DFT results

[r2SCAN+U] monoclinic Ca3AgV4P8O32 (space group C2/m, #12): bulk modulus B = 79 GPa
[r2SCAN] orthorhombic YLaSe3 (space group Pnma, #62): modulus of rigidity = 32 GPa, modulus of elasticity = 82 GPa
[r2SCAN0] monoclinic BaMg2P2O8 (space group P21/c, #14), non-spin-polarized: atomic volume = 14.2 Å³ per atom
[r2SCAN] orthorhombic Pt2Hf (space group Cmcm, #63): computed band-gap energy = 0.00 eV